cubic TiFe$_{4}$Ga (space group #216)
functional: r2SCAN
states at the Fermi level: 0.45 per eV per atom

PdS2O6F2 (space group P-3)
functional: r2SCAN+rVV10 shifted to the HSE06 gap
refractive index at long wavelengths: 1.64
electronic permittivity: 2.68
refractive index at 589 nm: 1.66
birefringence at long wavelengths: 0.083
birefringence at 589 nm: 0.092
Abbe number: 37

BaAu2Si2 (space group Fddd)
functional: r2SCAN
permittivity at 633 nm (ε1): 1.7
permittivity at 633 nm (ε2): 14

C17H19ClN2Ti (space group P-1)
functional: r2SCAN+rVV10
distance to the next valence band: 0.17 eV